Relaxed structures from a DFT study of Cd on Ga's site at the As core of the 90° Shockley partial in GaAs (F-43m)

They can include metastable forms and reference structures, such as a clean host or a free molecule. Learned potentials proposed many of the starting structures, and made any amorphous part.

The defect in the dipole's cell (As288CdGa287, net moment 1 μB), relaxed in r2SCAN:
576
Lattice="19.6274 -19.6999 0.0151 21.968 19.6999 -0.0305 0 0 16.0337" pbc="T T T"
As 10.983 -10.238 0.014
As 17.97 -10.245 0.005
Ga 20.288 -9.432 0.003
As 20.321 -6.974 0.005
As 27.203 -6.992 0.003
Ga 22.637 -6.153 0.003
Ga 29.508 -6.194 0.021
Ga 8.596 -6.117 0.013
As 8.504 -3.657 0.014
As 22.753 -3.695 0
As 29.572 -3.746 0.023
Ga 3.809 -2.867 0.01
Ga 18.186 -2.868 0.002
Ga 25.073 -2.867 -0.004
As 18.524 -0.424 0.002
Ga 1.108 0.42 0.013
As 35.454 2.839 -0.004
As 21.148 2.87 -0.002
As 14.358 3.001 -0.006
Ga 23.486 3.702 -0.003
Ga 16.646 3.752 0
As 30.604 6.134 0.01
As 16.714 6.185 0.008
As 23.59 6.159 -0.001
Ga 19.01 6.991 0
Ga 25.923 6.97 0.003
Ga 32.945 6.974 -0.009
As 12.134 9.413 -0.008
As 19.026 9.436 0.004
As 25.952 9.435 -0.003
Ga 14.429 10.214 0.032
Ga 21.324 10.264 -0.006
Ga 28.275 10.264 0.006
As 21.282 12.719 -0.01
As 28.247 12.73 -0.01
Ga 16.685 13.466 -0.011
Ga 23.584 13.542 -0.014
As 23.474 15.999 -0.025
Ga 18.841 16.801 -0.024
As 3.456 -0.414 0.067
Ga 7.9 0.415 0.061
Ga 30.625 3.651 0.083
As 14.398 12.652 0.079
Ga 31.889 -2.985 0.205
Ga 13.892 0.62 0.258
As 32.435 -0.619 0.679
Ga 11.633 0.616 1.316
As 34.731 -0.629 1.692
Ga 12.176 -6.051 1.943
As 12.236 -3.566 1.855
Ga 24.322 0.419 1.936
As 10.969 2.935 1.898
Ga 8.704 7.015 1.948
As 16.981 -16.815 2.003
Ga 19.282 -15.984 2.01
As 19.168 -13.532 2.008
As 26.046 -13.503 1.988
Ga 14.491 -12.709 2.01
Ga 21.471 -12.715 2.007
As 21.434 -10.263 2.006
As 28.308 -10.257 1.992
As 14.479 -10.234 2.006
Ga 30.617 -9.501 2.005
Ga 9.818 -9.386 2.025
Ga 16.809 -9.419 2.012
Ga 23.734 -9.441 2.007
As 30.603 -7.076 2.014
As 16.843 -6.954 2.018
As 23.755 -6.994 2.006
As 9.828 -6.893 2.013
Ga 26.058 -6.194 2.003
Ga 19.178 -6.148 2.012
As 26.133 -3.75 1.999
As 5.023 -3.669 2.022
As 19.301 -3.689 2.017
Ga 28.423 -2.952 2.007
Ga 35.091 -3.037 2.009
Ga 21.638 -2.859 2.003
Ga 14.677 -2.813 1.98
As 28.741 -0.551 1.954
As 21.962 -0.411 1.986
Ga 17.491 0.421 2.028
Ga 39.268 0.431 1.966
As 4.238 2.875 1.996
As 17.72 2.873 2.005
As 24.651 2.866 1.989
Ga 20.028 3.699 2.004
Ga 27.036 3.656 2
Ga 34.178 3.651 1.996
Ga 6.49 3.76 1.959
Ga 13.215 3.823 1.973
As 27.099 6.132 2
As 34.136 6.134 1.986
As 13.272 6.239 2.004
As 20.134 6.154 2.004
Ga 29.446 6.949 2.034
Ga 15.579 6.985 2.012
Ga 22.444 6.984 2.003
As 15.583 9.419 2.027
As 22.476 9.443 2
As 29.464 9.439 2.01
Ga 17.873 10.242 2.009
Ga 24.791 10.268 1.999
As 17.83 12.689 2.006
As 24.762 12.731 1.993
Ga 20.115 13.526 1.994
Ga 27.078 13.569 1.997
As 20.002 15.979 1.98
Ga 22.281 16.816 1.976
As 21.962 19.274 1.977
Ga 32.881 -6.269 2.124
Ga 7.343 -2.798 2.059
As 15.193 -0.4 2.062
Ga 4.642 0.429 2.058
As 31.801 2.917 2.101
As 7.029 -0.343 2.199
As 32.826 -3.839 2.264
Cd 31.061 0.479 2.605
As 11.756 -0.362 3.65
Ga 35.652 0.411 3.839
Ga 11.178 -2.756 3.914
As 38.058 -0.426 3.905
Ga 27.635 0.369 3.885
Ga 9.859 3.808 3.929
As 9.848 6.236 3.945
As 20.439 -16.823 4.012
Ga 22.727 -15.99 4.015
As 15.678 -13.539 4.009
As 22.616 -13.543 4.012
Ga 17.997 -12.717 4.012
Ga 24.907 -12.721 4.007
As 17.97 -10.257 4.011
As 24.862 -10.278 4.009
As 10.984 -10.248 4.024
Ga 27.158 -9.48 4.001
Ga 13.307 -9.38 4.003
Ga 20.288 -9.441 4.011
As 27.152 -7.052 4.009
As 20.322 -6.984 4.011
As 13.324 -6.891 3.983
Ga 29.461 -6.33 4.018
Ga 22.635 -6.157 4.009
Ga 15.68 -6.107 4.02
Ga 8.671 -6.006 4.024
As 29.429 -3.923 4.007
As 36.233 -3.768 4.029
As 22.748 -3.703 4.007
As 15.774 -3.64 4.03
As 8.695 -3.496 4.027
Ga 3.783 -2.879 4.014
Ga 25.063 -2.882 4.001
Ga 18.157 -2.849 4.018
As 3.448 -0.423 4.013
As 25.323 -0.43 3.985
Ga 1.125 0.424 3.989
Ga 20.865 0.421 4.021
As 28.185 2.805 4.014
As 14.291 2.878 3.961
As 21.16 2.871 4.004
As 35.415 2.865 3.979
As 7.575 2.997 3.986
Ga 16.589 3.689 4.004
Ga 23.499 3.697 3.994
Ga 37.748 3.698 3.971
As 16.686 6.141 4.014
As 23.604 6.161 4
Ga 12.139 7.021 4.006
Ga 18.988 6.962 4.006
Ga 25.937 6.981 4
Ga 32.947 6.96 4.001
As 12.13 9.445 4.012
As 19.014 9.414 4.007
As 25.974 9.454 3.999
Ga 14.44 10.198 4.037
Ga 21.313 10.25 4.004
Ga 28.302 10.302 4.006
As 21.272 12.706 3.997
As 28.305 12.788 3.996
Ga 16.686 13.484 4.019
Ga 23.573 13.531 3.993
As 23.455 15.986 3.982
Ga 18.844 16.824 3.975
As 18.511 -0.406 4.071
Ga 14.057 0.411 4.053
Ga 30.616 3.643 4.098
As 30.599 6.129 4.078
As 14.42 12.624 4.076
Ga 31.631 -3.04 4.305
Ga 8.061 0.611 4.272
As 31.087 -0.691 4.966
Ga 10.315 0.608 5.338
As 28.769 -0.649 5.805
As 34.75 -0.48 5.909
Ga 39.242 0.419 5.912
As 10.944 2.928 5.91
As 16.96 -16.824 6.008
Ga 19.269 -15.995 6.014
As 19.16 -13.54 6.018
As 26.044 -13.502 6.024
Ga 14.507 -12.701 6.012
Ga 21.466 -12.723 6.018
As 21.428 -10.269 6.018
As 28.309 -10.261 6.005
As 14.484 -10.232 6.003
Ga 30.611 -9.484 6.034
Ga 9.818 -9.39 6.028
Ga 16.814 -9.423 6.013
Ga 23.728 -9.448 6.011
As 30.604 -7.058 6.042
As 16.85 -6.963 6.01
As 23.745 -7.002 6.016
As 9.827 -6.898 6.027
Ga 19.183 -6.152 6.014
Ga 26.049 -6.216 6.015
Ga 12.172 -6.053 6.007
As 26.098 -3.776 6.02
As 4.999 -3.698 6.01
As 19.307 -3.697 6.012
As 12.225 -3.563 6.004
Ga 28.392 -3.052 6.003
Ga 21.644 -2.866 6.013
Ga 35.07 -2.942 6.014
Ga 7.308 -2.82 6.011
As 21.968 -0.419 6.022
Ga 4.477 0.426 6.042
Ga 24.289 0.434 6.004
As 4.234 2.883 6.006
As 17.701 2.866 6.012
As 24.632 2.877 6.006
Ga 13.236 3.722 5.972
Ga 20.022 3.688 6.005
Ga 27.003 3.681 5.986
Ga 34.235 3.687 6.027
Ga 6.498 3.761 6.016
As 20.129 6.146 6.009
As 13.26 6.167 5.994
As 27.086 6.15 6.011
As 34.155 6.154 6.003
Ga 8.709 7.004 5.966
Ga 15.559 6.962 6.018
Ga 22.443 6.973 6.003
Ga 29.422 6.987 6.049
As 15.576 9.402 6.038
As 22.473 9.433 6.005
As 29.455 9.463 6.024
Ga 17.871 10.221 6.012
Ga 24.789 10.254 6.002
As 17.84 12.665 6.009
As 24.753 12.715 5.996
Ga 20.116 13.53 5.999
Ga 27.067 13.546 5.994
As 20.004 15.988 5.982
Ga 22.285 16.825 5.984
As 21.973 19.285 5.956
Ga 32.906 -6.31 6.102
Ga 14.637 -2.785 6.057
As 6.765 -0.405 6.093
Ga 17.327 0.424 6.07
As 31.916 2.82 6.144
As 32.874 -3.887 6.188
As 14.93 -0.335 6.196
Ga 32.528 0.43 6.528
As 10.192 -0.391 7.655
Ga 10.819 -2.783 7.915
Ga 27.875 0.401 7.912
Ga 35.923 0.382 7.86
Ga 9.873 3.776 7.929
As 20.434 -16.823 8.019
Ga 22.723 -15.991 8.023
As 15.678 -13.532 8.021
As 22.624 -13.537 8.022
Ga 17.998 -12.71 8.024
Ga 24.906 -12.677 8.016
As 10.979 -10.253 8.034
As 17.967 -10.249 8.023
As 24.879 -10.236 8.017
Ga 13.311 -9.417 8.012
Ga 20.286 -9.434 8.022
Ga 27.184 -9.436 8.009
As 20.319 -6.976 8.024
As 27.203 -6.991 8.02
As 13.351 -6.942 7.99
Ga 22.637 -6.154 8.022
Ga 29.51 -6.201 8.04
Ga 8.595 -6.117 8.031
Ga 15.699 -6.141 8.017
As 36.226 -3.796 8.001
As 8.503 -3.657 8.032
As 15.824 -3.684 8.014
As 22.752 -3.695 8.024
As 29.565 -3.746 8.035
Ga 3.809 -2.866 8.024
Ga 18.184 -2.87 8.021
Ga 25.071 -2.867 8.019
As 18.521 -0.425 8.021
As 25.481 -0.424 7.952
As 38.226 -0.438 7.953
Ga 1.11 0.42 8.022
Ga 20.846 0.423 8.007
As 28.187 2.844 7.984
As 35.447 2.822 8.01
As 7.628 2.887 7.998
As 21.148 2.87 8.014
As 14.358 3.001 8.01
Ga 23.486 3.704 8.009
Ga 37.755 3.708 7.997
Ga 16.646 3.751 8.015
As 30.6 6.105 8.043
As 9.842 6.206 7.965
As 16.714 6.184 8.022
As 23.588 6.16 8.014
Ga 12.141 6.981 7.996
Ga 19.01 6.99 8.015
Ga 25.921 6.968 8.015
Ga 32.938 6.954 8.009
As 12.136 9.408 8.007
As 19.027 9.436 8.019
As 25.951 9.433 8.013
Ga 14.435 10.197 8.049
Ga 21.324 10.263 8.009
Ga 28.273 10.266 8.027
As 21.282 12.719 8.003
As 28.245 12.731 8.009
Ga 16.689 13.463 8.007
Ga 23.585 13.541 8.001
As 23.474 15.998 7.988
Ga 18.847 16.797 7.991
As 3.457 -0.414 8.08
Ga 7.9 0.415 8.078
Ga 30.592 3.614 8.089
As 14.41 12.63 8.094
Ga 31.881 -3.018 8.236
Ga 13.891 0.619 8.273
As 32.457 -0.632 8.789
Ga 11.632 0.615 9.333
As 34.754 -0.623 9.764
As 12.234 -3.569 9.872
As 10.969 2.934 9.915
As 16.986 -16.816 10.019
Ga 19.287 -15.982 10.025
As 19.171 -13.531 10.024
As 26.047 -13.503 10.005
Ga 14.469 -12.747 10.027
Ga 21.475 -12.711 10.023
As 14.465 -10.262 10.023
As 21.439 -10.258 10.023
As 28.308 -10.258 10.009
Ga 30.619 -9.508 10.022
Ga 9.816 -9.392 10.042
Ga 16.798 -9.434 10.029
Ga 23.741 -9.431 10.024
As 30.608 -7.084 10.03
As 16.837 -6.965 10.035
As 23.769 -6.981 10.024
As 9.826 -6.898 10.03
Ga 19.174 -6.153 10.03
Ga 26.075 -6.174 10.021
Ga 12.174 -6.055 9.96
As 5.021 -3.667 10.038
As 19.298 -3.693 10.036
As 26.165 -3.719 10.019
Ga 35.112 -3.046 10.029
Ga 21.636 -2.86 10.025
Ga 28.473 -2.936 10.036
Ga 14.674 -2.815 9.997
As 28.788 -0.479 9.975
As 21.959 -0.411 10.007
Ga 17.487 0.422 10.045
Ga 24.317 0.423 9.958
Ga 39.282 0.432 9.971
As 4.239 2.875 10.012
As 17.719 2.874 10.022
As 24.641 2.87 10.007
Ga 34.154 3.566 10.017
Ga 20.028 3.7 10.02
Ga 27.02 3.663 10.015
Ga 6.491 3.76 9.976
Ga 13.215 3.822 9.99
As 27.092 6.135 10.017
As 34.101 6.071 10.005
As 13.273 6.237 10.021
As 20.132 6.154 10.02
Ga 8.705 7.013 9.965
Ga 15.581 6.979 10.03
Ga 22.442 6.985 10.019
As 15.587 9.411 10.046
As 22.474 9.444 10.017
As 29.462 9.433 10.028
Ga 17.875 10.239 10.025
Ga 24.79 10.267 10.016
As 17.835 12.685 10.022
As 24.761 12.73 10.009
Ga 20.119 13.522 10.01
Ga 27.076 13.571 10.014
As 20.007 15.976 9.995
Ga 22.286 16.815 9.991
As 21.971 19.273 9.988
Ga 32.894 -6.305 10.136
Ga 7.342 -2.797 10.076
As 15.19 -0.401 10.079
Ga 4.643 0.43 10.073
As 31.706 2.77 10.148
Ga 29.44 6.941 10.054
As 7.029 -0.343 10.215
As 32.857 -3.876 10.263
Ga 31.034 0.391 10.489
As 11.754 -0.363 11.667
Ga 11.177 -2.757 11.93
As 38.102 -0.429 11.919
Ga 27.653 0.395 11.937
Ga 35.723 0.416 11.88
Ga 9.859 3.808 11.946
As 20.442 -16.821 12.027
Ga 22.73 -15.989 12.031
As 15.678 -13.54 12.026
As 22.619 -13.54 12.028
Ga 17.999 -12.716 12.027
Ga 24.909 -12.718 12.023
As 10.981 -10.261 12.039
As 17.971 -10.257 12.028
As 24.866 -10.274 12.025
Ga 27.162 -9.476 12.017
Ga 13.302 -9.389 12.019
Ga 20.29 -9.439 12.027
As 20.326 -6.982 12.027
As 27.159 -7.045 12.026
As 13.321 -6.898 11.998
Ga 29.47 -6.334 12.033
Ga 22.641 -6.153 12.026
Ga 15.677 -6.111 12.036
Ga 8.67 -6.006 12.039
As 29.458 -3.921 12.026
As 22.758 -3.698 12.023
As 15.771 -3.643 12.046
As 8.693 -3.496 12.043
Ga 3.784 -2.879 12.031
Ga 18.152 -2.85 12.035
Ga 25.076 -2.876 12.022
As 3.451 -0.422 12.028
As 25.344 -0.423 11.995
Ga 1.131 0.425 12.003
Ga 20.857 0.423 12.037
As 28.157 2.823 12.045
As 14.291 2.878 11.978
As 21.158 2.872 12.022
As 35.424 2.858 12.002
As 7.575 2.997 12.003
Ga 16.589 3.689 12.022
Ga 23.496 3.701 12.016
Ga 37.756 3.701 11.986
As 16.686 6.141 12.034
As 9.848 6.235 11.962
As 23.6 6.164 12.018
Ga 32.941 6.943 12.02
Ga 12.14 7.018 12.023
Ga 18.988 6.962 12.024
Ga 25.933 6.981 12.021
As 12.132 9.442 12.029
As 19.015 9.413 12.025
As 25.972 9.454 12.016
Ga 21.313 10.249 12.022
Ga 28.299 10.305 12.02
As 21.273 12.705 12.016
As 28.303 12.79 12.01
Ga 16.693 13.478 12.036
Ga 23.574 13.53 12.01
As 23.456 15.986 11.999
Ga 18.856 16.817 11.993
As 36.244 -3.774 12.051
As 18.505 -0.406 12.087
Ga 14.055 0.411 12.07
As 30.598 6.099 12.085
Ga 14.444 10.19 12.056
As 14.428 12.615 12.096
Ga 30.583 3.608 12.153
Ga 31.669 -3.048 12.266
Ga 8.059 0.611 12.29
As 31.154 -0.643 12.793
Ga 10.314 0.608 13.355
As 28.852 -0.623 13.802
As 34.803 -0.477 13.912
Ga 39.265 0.424 13.934
As 10.944 2.927 13.927
As 16.966 -16.821 14.024
Ga 19.274 -15.992 14.03
As 19.164 -13.537 14.034
As 26.045 -13.502 14.041
Ga 14.509 -12.7 14.031
Ga 21.469 -12.719 14.034
As 21.432 -10.265 14.034
As 28.31 -10.26 14.021
As 14.485 -10.231 14.019
Ga 30.612 -9.483 14.049
Ga 9.817 -9.389 14.04
Ga 16.815 -9.422 14.029
Ga 23.734 -9.442 14.028
As 16.851 -6.962 14.025
As 23.755 -6.993 14.032
As 9.826 -6.897 14.04
Ga 19.184 -6.151 14.029
Ga 26.061 -6.202 14.033
Ga 12.172 -6.052 14.021
As 26.128 -3.757 14.034
As 4.999 -3.697 14.028
As 19.308 -3.696 14.025
As 12.224 -3.563 14.019
Ga 28.432 -3.029 14.018
Ga 21.644 -2.865 14.026
Ga 35.076 -2.941 14.03
Ga 7.307 -2.819 14.028
As 21.967 -0.418 14.03
Ga 24.288 0.435 14.013
As 4.234 2.883 14.024
As 17.7 2.866 14.03
As 24.629 2.879 14.027
Ga 13.236 3.722 13.99
Ga 20.021 3.689 14.024
Ga 26.998 3.684 14.035
Ga 34.237 3.688 14.046
Ga 6.498 3.761 14.033
As 20.128 6.147 14.028
As 13.26 6.167 14.012
As 27.085 6.152 14.031
As 34.158 6.155 14.021
Ga 8.709 7.005 13.983
Ga 15.559 6.964 14.039
Ga 22.442 6.974 14.024
As 22.473 9.433 14.024
As 29.455 9.463 14.03
Ga 17.872 10.22 14.03
Ga 24.789 10.254 14.021
As 17.841 12.664 14.029
As 24.753 12.716 14.014
Ga 20.117 13.528 14.018
Ga 27.067 13.547 14.01
As 20.006 15.986 14.005
Ga 22.287 16.824 14.003
As 21.987 19.285 13.973
As 30.605 -7.058 14.059
Ga 32.903 -6.296 14.107
Ga 14.635 -2.785 14.073
As 6.764 -0.404 14.111
Ga 4.475 0.427 14.061
Ga 17.324 0.424 14.088
Ga 29.423 6.988 14.056
As 15.576 9.404 14.062
As 32.869 -3.871 14.188
As 14.928 -0.334 14.213
As 31.918 2.813 14.159
Ga 32.576 0.418 14.471
As 10.192 -0.39 15.672
Ga 10.819 -2.782 15.931
As 25.479 -0.425 15.949
Ga 35.944 0.398 15.877
Ga 9.873 3.777 15.945
As 20.432 -16.823 16.038
Ga 22.721 -15.991 16.04
As 15.685 -13.523 16.039
As 22.623 -13.537 16.038
Ga 18.003 -12.706 16.039
Ga 24.905 -12.677 16.033
As 24.879 -10.236 16.034
Ga 13.316 -9.407 16.027
Ga 27.184 -9.436 16.024
As 13.354 -6.934 16.005
Ga 15.702 -6.137 16.033
As 36.22 -3.796 16.021
As 15.826 -3.68 16.029
As 38.239 -0.433 15.967
Ga 20.848 0.423 16.02
Ga 27.881 0.392 15.962
As 28.215 2.84 16.01
As 7.628 2.887 16.015
Ga 37.757 3.716 16.01
As 9.842 6.208 15.981
Ga 12.141 6.984 16.013
